Q: What does HSE06 give for W2C (I4/mcm)?
A: The theoretical band-gap energy is 0.00 eV.
Experiment gives W2C (orthorhombic, Pbcn) a band gap of 0 eV (metallic, no gap).